[r2SCAN ΔSCF on HSE06 geometries] SiO2 layer on the (110) surface of silicon, O atom (bonded to 2 Si at 1.61 to 1.62 Å with an angle of 153°; 2.5 Å from the defect's centre; 4.9 Å into the amorphous SiO2 from the other interface) at an O vacancy (charge 0; 5.5 Å into the amorphous SiO2 from the interface) in a stack (remark: atoms' shifts narrowly missed their lab check; one small model of the interface): core-level shift (CLS) of O 1s from its mean binding energy inside the pristine (defect-free) amorphous SiO2 = -0.10 eV
[PBEsol ΔSCF on r2SCAN+rVV10 geometries] amorphous HfO2 surface with OH at an areal density of 6.7 nm⁻², surface Hf atom (bonded to 6 O, and to N of the adsorbate; 3.1 Å below the adsorbate-free surface's top heavy atom) beside the adsorbed product of the step O-H* + O-Hf(C5H5)(NMe2)2* → (O)2Hf(C5H5)(NMe2)* + HNMe2 (earlier: HfCp(NMe2)3 binds at O-H and loses NMe2 as HNMe2), adsorbed at an areal density of 0.84/nm² (remark: its lab check passed, but had no case like this; one small patch, and a learned potential made the glass; its calibration, in a metal, may not carry over; the product may have lower forms; less sure for a transition metal in a compound): E_B(Hf 4f7/2) (adsorbate-free surface E_vac = 0, calibrated to one experimental line) = 20.59 eV
[r2SCAN-D4/SMD//B3LYP-D4] cleavage of the W–O bond by aqueous F⁻ in the WO2(OH)-OWO2OH cluster model of WO3, 1 M etchant, no further explicit water, pathway beginning with the metal binding the incoming group (remark: this method missed its lab check; includes the metal's uptake of water; the metal may hold too few waters; with so few waters the separated reactants lie too high, so the etchant seems too reactive; forms with a further bridge, which can be much lower, were left out): Gibbs energy change ΔG for forming the prereaction complex from the separated reactants at 25 °C = -102.5 kJ mol⁻¹, ΔG at 25 °C from the separated reactants to the first transition state (W–F bond formation with hydrogen transfer) = -99.3 kJ mol⁻¹, ΔG(INT) relative to isolated reactants (bond unbroken, new metal-bound group other than H₂O, T = 25 °C) = -129.3 kJ mol⁻¹, relative Gibbs energy of TS2 (W-O cleavage and H transfer, 25 °C, separated reactants = 0) = -106.4 kJ mol⁻¹, G(product complex) − G(separated reactants) at 25 °C = -106.5 kJ mol⁻¹
[TASK] N_O defect near the interface between amorphous HfO2 and the amorphous InGaZn4O7 beneath it, distance to interface 2 = 6.5 Å, in a-InGaZn4O7, nearest neighbors 1 × Ga, 1 × In, 2 × Zn (remark: one site in one model; a metastable level in HSE06; the glass itself may hold the carrier; includes a wider rearrangement of the stack; not converged with the cell's size; an unsure charge correction; the same calculation in HSE06 missed its lab check): ε(+4/+3) − E_VBM, a-InGaZn4O7 = 0.62 eV, ε(+3/+2) − E_VBM, a-InGaZn4O7 = 2.02 eV
[r2SCAN+rVV10] AlEt3 adsorbed on the adsorbate-free Pd(111) surface, non-dissociative adsorption, θ = 0.95 nm⁻² (remark: partly dissociated, with a bond stretched by over 18%; at best metastable, as a reacted form is lower in r2SCAN+rVV10): shortest Al-Pd bond length between adsorbate and surface = 2.36 Å, shortest C-Pd bond length between adsorbate and surface = 2.12 Å, largest change in Al–C bond distance upon adsorption = 0.486 Å, largest change in C–C bond distance upon adsorption = -0.016 Å, largest change in C–H bond distance upon adsorption = 0.011 Å
[r2SCAN ΔSCF on HSE06 geometries] orthorhombic Hf0.5Zr0.5O2(100) on amorphous SiO2, Si atom (bonded to 3 O at 1.63 Å and 1 Si at 2.39 Å; 1.4 Å from the defect's centre; 3.3 Å into the amorphous SiO2 from the interface) at an O vacancy (charge 0; 3.0 Å into the amorphous SiO2 from the interface) in a stack (remark: atoms' shifts narrowly missed their lab check; one small model of the interface; the alloy is an ordered stand-in; the frozen core made Si's shifts 12% too large in test molecules): core-level shift (CLS) of Si 2p from its mean binding energy inside the pristine (defect-free) amorphous SiO2 = -0.90 eV
[r2SCAN+rVV10] clean (10-10) face of AlN, neutral Ca atom on Al's site, surface cell area 1.23 nm²: average bond length between a Ca atom in the sixth atomic layer and its host neighbors = 2.34 Å
[r2SCAN+rVV10//rev-vdW-DF2] *CHCHCHCHC decomposition to *CHCHC + *C2H2 over the Si-terminated (021) facet of ZrSi2 (lattice constants c < a < b) (remark: the same calculation in rev-vdW-DF2 missed its lab check): activation barrier relative to the adsorbed reactant = 0.74 eV